Simulation summary

According to transition-state theory on rev-vdW-DF2//r²SCAN+rVV10, the reaction OH* + BuSH → SBu* + H2O (BuSH = butanethiol) on amorphous SiO2 with 4.1 OH per nm² (1.45 nm² cell, gas at 10 Pa) (remark: this method missed its lab check on sticking probabilities; one patch of a glass that a learned potential made; the slab has a lower form) has an activation energy of the reaction from the adsorbed state, from the local Arrhenius slope at 250 °C of 1.50 eV, a log10(k/s⁻¹) from the adsorbed state at 250 °C of -2.5, a log kb (base 10, backward reaction, s⁻¹) at 250 °C of 9.8 and a log10 of the reaction probability at 250 °C of -12.5.